First-principles data

ScAsTe in P4/nmm by r2SCAN => reflectance (450 nm) 45 %, reflectance (550 nm) 48 %, reflectance (633 nm) 44 %, reflectance (650 nm) 41 %
Zr8C2N3 in C2/m by r2SCAN => reflectance (450 nm) 43 %, reflectance (550 nm) 42 %, reflectance (633 nm) 48 %, reflectance (650 nm) 49 %
Mo5B2P in I4/mcm by r2SCAN => reflectance (450 nm) 52 %, reflectance (550 nm) 60 %, reflectance (633 nm) 72 %, reflectance (650 nm) 73 %
GaBi in C2/m by r²SCAN+rVV10 => reflectance (450 nm) 79 %, reflectance (550 nm) 85 %, reflectance (633 nm) 85 %, reflectance (650 nm) 85 %
Hf2AsP in P63/mmc by r2SCAN => reflectance (450 nm) 45 %, reflectance (550 nm) 46 %, reflectance (633 nm) 49 %, reflectance (650 nm) 51 %
LaRh6Ge3Sb in P-6m2 by r2SCAN => reflectance (450 nm) 49 %, reflectance (550 nm) 50 %, reflectance (633 nm) 52 %, reflectance (650 nm) 53 %
Sr3Rh in Cmcm by r²SCAN+rVV10 => reflectance (450 nm) 50 %, reflectance (550 nm) 49 %, reflectance (633 nm) 54 %, reflectance (650 nm) 54 %
Sc2Mg2Ru in I4/mmm by r2SCAN => reflectance (450 nm) 51 %, reflectance (550 nm) 57 %, reflectance (633 nm) 59 %, reflectance (650 nm) 60 %
Ba2PdZnAl6 in R-3m by r2SCAN => reflectance (450 nm) 58 %, reflectance (550 nm) 59 %, reflectance (633 nm) 54 %, reflectance (650 nm) 53 %
HfTiRh in P4/mmm by r2SCAN => reflectance (450 nm) 57 %, reflectance (550 nm) 58 %, reflectance (633 nm) 58 %, reflectance (650 nm) 57 %
Y2Ir3Al in R-3m by r2SCAN => reflectance (450 nm) 54 %, reflectance (550 nm) 52 %, reflectance (633 nm) 51 %, reflectance (650 nm) 52 %
Sn4BiSb3 in Pm-3m by r²SCAN+rVV10 => reflectance (450 nm) 88 %, reflectance (550 nm) 87 %, reflectance (633 nm) 86 %, reflectance (650 nm) 86 %
Rh2SnS3 in P-3m1 by r2SCAN => reflectance (450 nm) 47 %, reflectance (550 nm) 47 %, reflectance (633 nm) 47 %, reflectance (650 nm) 46 %
MnFe3 in P-6m2 by r2SCAN => reflectance (450 nm) 54 %, reflectance (550 nm) 55 %, reflectance (633 nm) 55 %, reflectance (650 nm) 55 %
D0a TaNi3 by r2SCAN => reflectance (450 nm) 57 %, reflectance (550 nm) 55 %, reflectance (633 nm) 54 %, reflectance (650 nm) 54 %
Ca4LaS5 in I4/mmm by r2SCAN => reflectance (450 nm) 13 %, reflectance (550 nm) 10 %, reflectance (633 nm) 9 %, reflectance (650 nm) 8 %